the reaction Rh(acac)* + H* → Rh* + Hacac* on Rh(100) (Hacac: acetylacetone (enol), acac: acetylacetonate) was studied in r²SCAN+rVV10//rev-vdW-DF2 (remark: the same calculation in rev-vdW-DF2 missed its lab check), where its barrier height from the separately adsorbed reactants equals 1.32 eV.

the reaction (CH3)3CNH2* + O* → (CH3)3CNH* + OH* on Mo(110) precovered with 10.7 O per nm² (1.12 nm² cell) was studied in optB88-vdW//rev-vdW-DF2 (remark: the same calculation in rev-vdW-DF2 missed its lab check on clean surfaces' barriers; the layer has a lower arrangement that the search missed; the layer rearranges into a higher form than its reference, and a lower one may exist), where its barrier height from the separately adsorbed reactants equals 1.21 eV and its transition-state destabilization relative to the clean surface, both energies referenced to the gas (positive = less stable) equals 0.66 eV.